Calculated properties

bare (10-10) facet of hexagonal wurtzite ZnO, surface Zn atom (bonded to 3 O, and to Br of the adsorbate; level with the adsorbate-free surface's top heavy atom; Zn-O 1.89 to 1.99 Å, Zn-adsorbate Br 2.59 Å) beside reacted HBr (split into Br (on Zn) and H (on O)), 0.75 nm⁻² coverage / HSE06 ΔSCF on r2SCAN+rVV10 geometries (remark: its lab check passed, but had no case like this; its calibration, in a metal, may not carry over; other products may be lower) / core-level Zn 2p3/2 binding energy (from the vacuum level of the adsorbate-free surface, calibrated to one measured line): 1026.50 eV